Computed values

Calculations on Ga$_2$AlNAs$_2$ (#44) (+1.5% uniaxial strain along [100]) with r²SCAN yield a strain energy of 2.105 meV per atom and a longitudinal stress in uniaxial tension (+) or compression (−) of 2.485 GPa.
Calculations on chalcopyrite CuBSe2 (I-42d) (-4.5% biaxial strain in the (100) plane, other dimensions held) with HISS+SOC yield a calculated band gap of 2.31 eV.
With r²SCAN, we obtain for CdRb$_2$I$_3$Cl (#71) (on the lattice of Rb2MgI3Cl) a calculated band gap of 2.35 eV.
Calculations on MgHf2Sn (P4/mmm) with r²SCAN yield a basal-plane ρλ of 10.08 10⁻¹⁶ Ω m² and a (ρλ)_c of 13.98 10⁻¹⁶ Ω m².
With r²SCAN, we obtain for alpha-MgH2 (P42/mnm) a calculated direct band gap of 5.266 eV.
Calculations on SnSc$_2$MgN$_4$ (#121) with RS-DDH yield a calculated direct band gap of 3.878 eV.
With PBEsol, we obtain for V$_2$YGe$_2$ (#139) a (ρλ)_c of 34.59 10⁻¹⁶ Ω m² and a Hill-averaged Poisson ratio of 0.320.
Calculations on NiHfAs (#194) with PBEsol yield a length of lattice vector a of 3.854 Å, a unit cell dimension c of 7.146 Å, a theoretical density of 11.28 g/cc and an average nearest-neighbour interatomic distance of 2.435 Å.
Calculations on Ga$_2$PdNiTi$_2$ (#187) (at 12 GPa) with HSE06 yield a volume of 13.4 Å3/atom.
Calculations on Mg2CdS2Se (Cmc21) with SCAN yield an electron effective mass of 0.24 m_0.
With PBEsol, we obtain for ZrY$_3$O (#221) a DOS within ~0.2 eV of E$_F$ of 1.168 states/eV per atom, a Hill shear modulus of 39.03 GPa, an isotropic Young's modulus in the Voigt–Reuss–Hill (VRH) scheme of 100.8 GPa, a c$_{11}$ of 109.3 GPa, a c$_{12}$ of 66.49 GPa and a c$_{44}$ of 58.35 GPa.
Calculations on KCsGe$_2$F$_6$ (#6) with HISS yield a calculated band gap of 5.10 eV.
Calculations on Hf$_4$AsN$_2$S (#187) with PET-OMat-S (machine-learned potential) yield a bulk elastic modulus of 174 GPa.
With HSEsol, we obtain for V$_2$WTaS$_8$ (#25) (+2.4% biaxial strain in the (010) plane) a calculated band gap of 0.00 eV.
Calculations on Nb3W4Mo (P4/mmm) with WC yield a calculated band gap of 0.00 eV.
Calculations on La2YF3Br6 (C2/m) with r2SCAN+D3(BJ) yield an average distance d$_{avg}$ from La to the 2 nearest atoms of 2.302 Å.
Calculations on Al$_3$PdSr (#107) with r²SCAN yield an E$_{form}$ of -0.56 eV atom⁻¹.
Calculations on Zn$_2$OS (#122) with r²SCAN yield an E$_{form}$ of -1.26 eV atom⁻¹.
With M11, we obtain for InSb$_2$O$_4$Br (#123) a calculated band gap of 6.56 eV.
With PBEsol, we obtain for Ti3Cu4Sn2 (P-62m) a c$_{33}$ of 189.3 GPa, a c$_{44}$ of 75.96 GPa, a Hill-averaged Poisson ratio of 0.301, a v$_L$ (polycrystal) of 5.313 km/s, an isotropic aggregate V$_S$ of 2.832 km/s and a Debye temperature (elastic) of 377.4 K.
Calculations on NiPtIr$_2$ (#119) (-0.75% biaxial strain in the (001) plane) with AM05 yield a volume of 13.2 Å3/atom.
With r²SCAN, we obtain for Zr$_2$W$_2$S$_7$Se (#156) (on the lattice of W2Mo2S7Se) a DOS within ~0.4 eV of E$_F$ of 0.304 states/eV per atom.
With HSEsol, we obtain for NiRhIrHf (#47) a calculated band gap of 0.00 eV.
With HSE06, we obtain for Sn$_2$CdSrP$_4$ (#82) a calculated direct band gap of 0.984 eV.
Calculations on Nb$_5$TaZr$_2$O$_{12}$ (#1) with MACE-MPA-0+D3(BJ) (machine-learned potential) yield a volume of 14.2 Å3/atom.
Calculations on BaSiF$_6$ (#225) (+4.5% biaxial strain in the (001) plane, other dimensions held) with HSE06+BSE yield a ground-state direct-exciton binding energy of 2.172 eV, an energy of the first bright exciton of 7.070 eV and a RI at 589 nm (incl. excitons) of 1.364.
Calculations on AlGaAsSb (#160) with HSE06 (remark: doubtful: it includes the strain energy of another functional's geometry) yield an E$_{form}$ of -0.37 eV atom⁻¹.
With HSE06, we obtain for YSc3C2 (R-3m) a calculated band gap of 0.00 eV.
Calculations on Zr$_3$La (#65) with LDA yield a DOS within ~0.2 eV of E$_F$ of 1.349 states/eV per atom and a ⟨v$_F$⟩ of 3.627 10⁵ m/s.
Calculations on BiAuO$_2$ (#12) with MACE-MPA-0 (machine-learned potential) yield a volume of 18.5 Å3/atom.
With r²SCAN, we obtain for NiTeO (P4/nmm) (remark: doubtful: a missing or small moment may come from starting with too little spin, or none) a DOS within ~0.4 eV of E$_F$ of 0.649 states/eV per atom.
Calculations on TiRuNiZn (Pmmm) with vdW-DF (remark: doubtful: it includes the strain energy of another functional's geometry) yield an E$_{form}$ of -0.47 eV atom⁻¹.